At the r2SCAN with HSE06's shift level, Ge₅₀Se₂₅Te₂₅ glass (remark: a learned potential made the glass) shows a refractive index n at λ = 1550 nm of 4.186.
According to r2SCAN with HSE06's shift, Ge₃₂As₁₄Se₅₄ glass (at.%) (remark: a learned potential made the glass) has a refractive index n at λ = 1550 nm of 2.874.
At the r2SCAN with HSE06's shift level, amorphous Ge34As28Se38 (remark: a learned potential made the glass) shows a refractive index n at λ = 1550 nm of 3.541.
According to r2SCAN with HSE06's shift, Ag₂₃As₂₆Se₅₁ glass (at.%) (remark: a learned potential made the glass) has a refractive index n at λ = 1550 nm of 3.560.
According to r2SCAN with HSE06's shift, As₁₈Te₆S₇₆ glass (at.%) (remark: a learned potential made the glass) has a refractive index n at λ = 1550 nm of 2.390.
At the r2SCAN with HSE06's shift level, Si₆As₆Sb₃₁Se₅₇ glass (at.%) (remark: a learned potential made the glass) shows a refractive index n at λ = 1550 nm of 3.020.
According to r2SCAN with HSE06's shift, amorphous Ge45Se29S26 (remark: a learned potential made the glass) has a refractive index n at λ = 1550 nm of 2.960.
According to r2SCAN with HSE06's shift, amorphous Ge48Se38Te14 (remark: a learned potential made the glass) has a refractive index n at λ = 1550 nm of 3.737.
At the r2SCAN with HSE06's shift level, Ge₇Si₉Te₆₂Se₂₂ glass (at.%) (remark: a learned potential made the glass) shows a refractive index n at λ = 1550 nm of 3.760.
According to r2SCAN with HSE06's shift, As₂₃Sb₁₉S₅₈ glass (at.%) (remark: a learned potential made the glass) has a refractive index n at λ = 1550 nm of 2.637.
According to r2SCAN with HSE06's shift, As₁₄Se₈₆ glass (at.%) (remark: a learned potential made the glass) has a refractive index n at λ = 1550 nm of 2.676.
According to r2SCAN with HSE06's shift, amorphous Ge21Te55Se24 (remark: a learned potential made the glass) has a refractive index n at λ = 1550 nm of 3.727.
According to r2SCAN with HSE06's shift, Sb₄₀Se₂₈S₃₂ glass (at.%) (remark: a learned potential made the glass) has a refractive index n at λ = 1550 nm of 3.018.
At the r2SCAN with HSE06's shift level, amorphous Ge38Si27Te35 (remark: a learned potential made the glass) shows a refractive index n at λ = 1550 nm of 4.211.
At the r2SCAN with HSE06's shift level, Ga₁₀Ge₁₀Te₅₈Se₂₂ glass (at.%) (remark: a learned potential made the glass) shows a refractive index n at λ = 1550 nm of 3.815.
At the r2SCAN with HSE06's shift level, amorphous As12Ge11Se77 (remark: a learned potential made the glass) shows a refractive index n at λ = 1550 nm of 2.655.